formula, space group, case, method, remark, result
cubic Y2O3, Ia-3, "F on O's site next to Si on Y's site, in its lowest form at each charge", DD-r2SCAN, not checked against measurements, "relaxation volume (charge -1, Fermi level at the valence band top) 5.7 Å³; relaxation volume (charge -1, Fermi level at the conduction band bottom) 1.1 Å³"
theta-TaN(0001) terminated by Ta, -, "ordered monolayer of the thiol C6H6S (R-SH → RS* + ½ H2, R = phenyl), 3.84 molecules per nm², 2 per cell", optB88-vdW on rev-vdW-DF2 geometries, "not checked against measurements; the uncoated surface has a lower, rebuilt form; a ring has leant over, and binds through its carbons", "reaction energy per molecule (from the uncoated surface and the gas, negative if favourable) -3.65 eV"
4-atom copper nucleus on the clean RuO2(110) surface, -, "lowest form found, unreacted with the surface", r2SCAN+rVV10, this method missed its lab check; the slab's magnetism may be an artefact, binding energy per atom against isolated adatoms (positive if bound) 0.78 eV; energy to detach one atom as an isolated adatom 1.28 eV
rs-ZnO with 4.17 cation% Li and 4.17 cation% Sc, -, "stress-free, one quasi-random Zn44Li2Sc2O48 cell", r2SCAN+rVV10, -, volume per cation site 19.30 Å³
the gas-phase ion-pair formation e⁻ + LaEt2(OH) → LaEt(OH)⁺ (rearranged) + C2H5⁻ + e⁻, -, -, CCSD(T)//ωB97X-D3(BJ), not checked against measurements, thermochemical threshold energy at 0 K 7.55 eV
gas-phase reaction [InMe2Cl]2 → 2 InMe2Cl, -, -, a collision-limit estimate on PBE0-D3(BJ), not checked against measurements, log10 of an upper bound on the high-pressure rate constant in s⁻¹ (200 °C) 4.3; log10 of an upper bound on the high-pressure rate constant in s⁻¹ (300 °C) 6.9; log10 of an upper bound on the high-pressure rate constant in s⁻¹ (400 °C) 8.6
tetragonal molybdenum disilicide (MoSi2), No. 139, "Mn_Mo center, rich limits set by the pure elements or spontaneous vacancies, ignoring other compounds", PBEsol on r2SCAN geometries, not checked against measurements; may not be converged with the cell's size, "solution energy (Mo-rich, Mn from bulk Mn) 0.84 eV; solution energy (Si-rich, Mn from bulk Mn) -0.96 eV"
amorphous In-Ga-Zn oxide (In:Ga:Zn = 3:2:1), -, "O atom (bonded to 2 In and 1 Ga; 3.35 Å from the defect) at an O vacancy (charge +2; the missing O was bonded to 2 In and 1 Ga; nearest metals Ga at 2.1 Å, In at 2.4 Å, In at 2.4 Å, In at 3.5 Å and Ga at 3.7 Å)", LAK on r2SCAN geometries, such values missed their lab check; a learned potential made the glass, quadrupole coupling C_Q of ¹⁷O 5.06 MHz